Crystal  Space group  System  Theory  Remark  Emission width at 0 K (hole capture at charge -2) [eV]
monoclinic hafnia  P2_1/c, No. 14  point defect Si_Hf, spin magnetic moments of 1 and 0 μB in charge states -1 and -2, respectively  DD-r²SCAN  the host also self-traps holes; such values missed their lab check  0.63